Computed values

compound	symmetry	system	method	remark	result
the reaction CH3CH2I* → CH3CHI* + H* on Rh(111) precovered with 1.9 acac per nm²	-	1.57 nm² cell, acac: acetylacetonate	rev-vdW-DF2	this method missed its lab check on clean surfaces' barriers; any barrier to entering the layer is left out	apparent activation energy relative to the gas-phase reactant -0.40 eV
amorphous indium gallium zinc oxide with an atomic ratio of In:Ga:Zn = 1:3:2	-	O atom (neighbours Ga at 1.85 Å (which has 4 O), Zn at 1.93 Å (4 O), In at 2.12 Å (4 O); 2.63 Å from the defect) at an O vacancy (charge +2; the missing O was bonded to 2 Ga; nearest metals Ga at 1.6 Å, Ga at 2.7 Å, Zn at 2.8 Å, Ga at 3.1 Å and In at 3.5 Å)	HSE06 on r2SCAN geometries	such values missed their lab check; a learned potential made the glass; includes a lasting rearrangement of the glass	¹⁷O QCC (C_Q) 6.26 MHz; quadrupolar asymmetry 0.13
Mg substituting for Al at the Σ5 (310)[001] symmetric tilt grain boundary in θ-CuAl2	-	area per solute atom of 0.91 nm²	DFT (PBEsol)	not checked against measurements	Rice-Wang change in cleavage work per impurity atom (negative when embrittling), impurity left in place on cleavage 0.06 eV
diffusion of the pair of substitutional Sn and a vacancy on Si sites in bulk tetragonal MoSi2	-	-	DFT (PBEsol)	the same calculation in r2SCAN missed its lab check	migration energy 0.86 eV
parallel-plate capacitor of wurtzite-type Al0.67Sc0.33N(0001) with both Mo(110) plates grounded	-	8 cation planes thick, ordered alloy with zigzag chains of the rarer cation, bcc Mo strained to fit the film, abrupt single-domain model, with 1/3 N removed and 1/3 O added for each outermost cation at its top interface, polarized toward the top interface	RPBE on r2SCAN+rVV10 geometries	not checked against measurements	internal electric field along the film normal (positive along the polarization) -0.7 MV/cm
amorphous indium gallium zinc oxide with an atomic ratio of In:Ga:Zn = 3:1:1	-	O atom (bonded to 3 In and 1 Zn at 2.09 to 2.19 Å), quenched sample no. 6, free of defects	r2SCAN with semicore states	such values missed their lab check; a learned potential made the glass	¹⁷O QCC (C_Q) -1.80 MHz
O vacancy holding one H in amorphous In-Ge oxide (In:Ge = 5:1)	-	-	hybrid DFT (HSE06)	a learned potential made the glass; not checked against measurements	site-to-site standard deviation of the H incorporation energy into the vacancy from H2 gas, per H, q = 0 (empty) and q = +1 (filled), EF at the CBM 0.30 eV; site-to-site standard deviation of the H incorporation energy into the vacancy from H2 gas, per H, q = +2 (empty) and q = +1 (filled), EF at the CBM 0.43 eV
rutile GeO2 (P42/mnm) doped with Ta on 2.08% of the Ge sites (7.5×10²⁰ cm⁻³)	-	periodic charge-neutral doping, pristine r2SCAN lattice constants, SOC not included	LAK on r2SCAN geometries	not checked against measurements; dopant states pin the Fermi level, so the carrier count is an estimate	shift ΔE of the lowest CBM-derived majority-spin level upon doping 0.075 eV; majority-spin spectral weight of the lowest CBM sublevel 86 %; majority-spin energy shift due to doping of the second-lowest-lying level of the split conduction band bottom 0.205 eV; w2 of the split conduction band minimum (majority spin) 12 %
thermal ALD of RuAl on Al-terminated RuAl(100) from Ru(dmbd)(CO)3, then Al(C2H5)3	-	doses: 10 Pa for 2 s then 100 Pa for 10 s, with 5 s purges, dmbd: 2,3-dimethylbutadiene	a mean-field microkinetic model on r2SCAN+rVV10//rev-vdW-DF2 (worse than guessing on published processes)	this model missed its lab check; growth from the precursor alone may be false; the model has no sink for the precursor's carbon, so any that stays limits growth; the cycles deposit an excess of the co-reactant's metal, with solid Al2O3 favoured; the co-reactant alone keeps depositing its own metal	net Al deposition per ALD cycle at 400 °C 220 atoms/nm²; net Ru deposition per ALD cycle at 400 °C 0.0051 atoms/nm²
amorphous indium gallium zinc oxide with an atomic ratio of In:Ga:Zn = 1:3:6	-	O atom (bonded to 1 In, 1 Ga and 2 Zn; 2.79 Å from the defect) at interstitial H (charge -1; as H on metal; nearest metals In at 1.8 Å, Zn at 1.9 Å, Zn at 2.5 Å, Zn at 3.0 Å and Zn at 3.0 Å)	DFT (r2SCAN)	not checked against measurements; a learned potential made the glass; usually not the lowest form at this charge; without the cell's charged background, about 0.2 eV higher per unit of positive charge; with the core hole its sign may differ	initial-state oxygen 1s core-electron binding energy minus its mean value in the film without defects -0.06 eV; initial-state O 1s core-level shift (CLS) from the same atom's binding energy in the pristine structure -0.05 eV
diffusion of the interstitial C along the (103)[010] symmetric tilt grain boundary in C11b WSi2	-	-	RPBE	not checked against measurements	diffusion barrier along [010] 2.04 eV; diffusion barrier along [-301] 2.88 eV; lowest activation energy for migration along the boundary minus that in the bulk 1.24 eV; migration barrier in the easiest direction minus the bulk's, plus the segregation energy -1.28 eV
non-crystalline Ga-Zn oxide of metal composition Ga:Zn = 1:5	-	Zn atom (bonded to 3 O and 1 H; to 3 O without the defect; 1.80 Å from the defect) at an O vacancy holding one H (charge -1; as H on metal; the missing O was bonded to 4 Zn; nearest metals Zn at 1.6 Å, Zn at 1.8 Å, Zn at 1.8 Å, Zn at 2.5 Å and Zn at 3.4 Å)	HSE06 on r2SCAN geometries	such values missed their lab check; a learned potential made the glass; metals trap two of the electrons, and in HSE06 such forms are almost never as stable as charge +1	⁶⁷Zn NQCC (C_Q) 21.5 MHz
amorphous indium gallium zinc oxide with an atomic ratio of In:Ga:Zn = 4:1:1	-	O atom (of a hydroxyl; neighbours Ga at 1.98 Å (which has 4 O), Zn at 2.05 Å (4 O), In at 2.23 Å (6 O); H at 1.023 Å; 1.02 Å from the defect) at interstitial H (charge +1; as a hydroxyl; nearest metals Zn at 2.4 Å, Ga at 2.5 Å, In at 2.6 Å, In at 2.8 Å and In at 2.9 Å), smeared by 1 eV, energy axis anchored to the peak position measured for ZnO	r2SCAN with half a core hole	not checked against measurements; a learned potential made the glass	O K-edge XANES peak height (absolute cross section, peak 1 of 3) 0.84 Mb; O K-edge XAS peak cross-section (peak 2 of 3) 1.05 Mb; O K-edge absorption cross section at the 3rd of 3 peaks 1.23 Mb
SiO2 on the polar faces of 4H-SiC	-	C atom (bonded to 1 C at 1.52 Å and 3 Si at 1.97 to 1.98 Å; 1.6 Å from the defect's centre; 3.2 Å into the 4H-SiC from the interface at the C face (000-1) of 4H-SiC) at a Si vacancy (charge +2; 3.8 Å into the 4H-SiC from the interface at the C face (000-1) of 4H-SiC) in a stack	PBEsol ΔSCF on HSE06 geometries	atoms' shifts narrowly missed their lab check; one small model of the interface; atoms move off their sites	C 1s core-level shift (CLS) referenced to the average binding energy inside the 4H-SiC with the defect absent 1.77 eV; carbon 1s chemical shift excluding final-state screening, referred to the average photoemission line inside the defect-free SiC (4H polytype) 2.00 eV; core-hole relaxation contribution to the C 1s chemical shift vs. the defect-free 4H-SiC interior average -0.23 eV
4H-SiC	P63mc	pair made of a C-on-Si antisite defect and Mg substituting for Si, 4H polytype, charge 0, spin 1, on the hexagonal site of Si and the quasi-cubic site of Si, about C1 symmetry, nucleus: C with 3 Si at 1.85 Å and 1 Mg at 2.17 Å, 3.15 Å from the atom with the most spin	PBEsol on HSE06 geometries	the ground state is unsure	isotropic ¹³C hyperfine coupling constant 11.5 MHz; dipolar part of the ¹³C hyperfine interaction, (A∥ − A_iso)/2 15.1 MHz; spin density integrated over the atom's Voronoi cell 0.325 electrons
HI adsorbed on Ru(0001) precovered with 1.9 (MeCp) per nm²	-	1.59 nm² cell	optB88-vdW//rev-vdW-DF2	the same calculation in rev-vdW-DF2 missed its lab check on clean surfaces; an adsorbed state may be short-lived; the clean surface's cell may differ in width	change in adsorption energy relative to the clean surface (positive = weaker binding) 0.00 eV
beryllium at the Σ5 (210)[001] symmetric tilt grain boundary in bcc molybdenum	-	Mo-site substitution at the loosest site, GB area per solute 0.89 nm²	DFT (r2SCAN)	this method missed its lab check	segregation energy from substitutional solution in bulk molybdenum (negative when the solute is bound) 0.30 eV
CoSi	P213	isolated 0.62 nm thick (110) slab, Si-terminated 12-layer film, both faces cut 0.58 Å above the next Co/Si layer, one-sided ordered N adsorption of 3.7 atoms/nm² on the top	PBEsol on rescaled r2SCAN geometries	this method missed its lab check on elements' work functions	mean work function φ (upper and lower surfaces) 4.97 eV
diamond cubic Si	Fd-3m	substitutional Be, charge -1, spin 1/2, about Cs symmetry, nucleus: Be with 4 Si at 2.20 to 2.33 Å, part of the defect, 2.33 Å from the atom with the most spin	hybrid DFT (HSE06)	probably depends on the cell's size	isotropic part of the beryllium-9 hyperfine coupling tensor -1.46 MHz; ⁹Be anisotropic hyperfine parameter b (A∥ = a + 2b) -1.82 MHz; CQ(⁹Be) 0.72 MHz; η_EFG 0.05; spin density integrated over the atom's Voronoi cell 0.123 electrons; s-projected spin magnetization within the atom's PAW sphere 0.002 electrons
clean Ag(111)	-	Cl atom (bonded to 3 Ag of the surface) of the adsorbed product of the step MoO2Cl2 → MoO2Cl* + Cl*, adsorbed at an areal density of 0.87/nm²	RPBE ΔSCF on r2SCAN+rVV10 geometries	its lab check passed, but had no case like this; the product may have lower forms	Cl 2p3/2 BE (vs. EF, one-point calibration to experiment) 197.68 eV
O-vacancy defect in a-In-Ga-Zn-O of metal composition In:Ga:Zn = 4:2:3 (atomic)	-	sample #1, 168 atoms	HISS + transition-state theory with r2SCAN prefactors	a learned potential made the glass; not checked against measurements	log D (base 10, D in cm²/s) for the +2 charge state at 100 °C -24.7; log D (base 10, D in cm²/s) for the +2 charge state at 200 °C -19.5; log D (base 10, D in cm²/s) for the +2 charge state at 300 °C -16.1; log D (base 10, D in cm²/s) for the +2 charge state at 400 °C -13.7
MoS2	-	Mo primary knock-on atom (PKA), 2H phase, S coordination 6, 150 atoms, 0 K, r2SCAN+rVV10 a and c, Miller-Bravais recoil direction [-1 0.5 0.5 0.29], 24° from the nearest bond, impact parameter 1.0 Å relative to the S atom 2.2 Å ahead, one trajectory, recoil energy 20.6 eV	DFT (r2SCAN)	not checked against measurements	trajectory maximum of E_pot − E_pot(perfect crystal) 16.13 eV
dissociation of adsorbed CH3NH2 into adsorbed CH3 and NH2 on the Al-terminated NiAl(100) surface	-	-	rev-vdW-DF2	not checked against measurements	ΔrE for separately adsorbed species -1.58 eV
InGaZnO4	P2/m	N on O's site next to a vacancy of In, Ga and Zn ordered in rows, charge +1, spin 1/2, on the In site with 6 O at a mean 2.19 Å and the O site with 1 Ga and 3 In at a mean 2.15 Å, about C1 symmetry, nucleus: In with 6 O at 2.13 to 2.42 Å, 2.84 Å from the atom with the most spin	hybrid DFT (HSE06)	the isotropic part lacks core polarization	¹¹⁵In hyperfine A-tensor eigenvalue with the smallest absolute value 16.3 MHz; A(¹¹⁵In) principal value (second largest in magnitude) 17.1 MHz; ¹¹⁵In HFC tensor principal value of greatest magnitude 22.4 MHz